DFT results

formula & symmetry & theory & result \\
\hline
La$_{2}$Ag$_{5}$Ga$_{3}$ & Ibam, No. 72 & r2SCAN & average La Bader charge 1.59 e; average Ag Bader charge -0.56 e; average Ga Bader charge -0.12 e \\
strontium carbonate (SrCO$_{3}$) & P2$_{1}$/m, No. 11 & r2SCAN & average Sr Bader charge 1.70 e; average C Bader charge 2.34 e; average O Bader charge -1.35 e \\
Y$_{6}$Ag$_{5}$Al & Cmmm, No. 65 & r2SCAN & average Y Bader charge 1.57 e; average Ag Bader charge -1.58 e; average Al Bader charge -1.49 e \\
Hf$_{2}$Co$_{5}$B$_{4}$ & Fmmm, No. 69 & r2SCAN & average Hf Bader charge 1.81 e; average Co Bader charge -0.35 e; average B Bader charge -0.47 e \\